{"formula": "Be₂ZnS₃", "sg": "Fdd2", "case": "Cr dopant on a Zn site, growth conditions giving the lowest defect formation energy", "xc": "r2SCAN with HSE06 band edges", "defect formation energy at the valence band maximum (q = +2) [eV]": -0.53, "defect formation energy at the valence band maximum (q = +1) [eV]": -0.24, "defect formation energy at the valence band maximum (q = 0) [eV]": 1.04, "defect formation energy at the valence band maximum (q = -1) [eV]": 3.79}
{"formula": "(101) Zn₁₁Sr surface", "sg": "I4₁/amd", "case": "terminated by 2 Zn over Zn", "xc": "DFT-r2SCAN", "work function Φ [eV]": 4.0}
{"formula": "(310) cubic TiLaO₃ surface", "case": "terminated by a half-occupied layer of O over LaTiO", "xc": "DFT-r2SCAN", "mean of the two principal surface stresses (tension positive) [N/m]": 1.4}
{"formula": "Cu₃PSe₂S₂", "sg": "Pmn2₁", "case": "As dopant on a S site, growth conditions giving the lowest defect formation energy", "xc": "r2SCAN with HSE06 band edges", "midgap formation energy [eV]": 0.73}